LuCuBiI (P3m1, No. 156) by PET-OMat-S+D3(BJ) (machine-learned potential) → lowest optical phonon at the zone centre (negative if imaginary) 29.78 cm⁻¹
ordered Mg0.75Cd0.25S (Pm-3m, No. 221) by DFT-PBE → lowest optical phonon at the zone centre (negative if imaginary) 72.54 cm⁻¹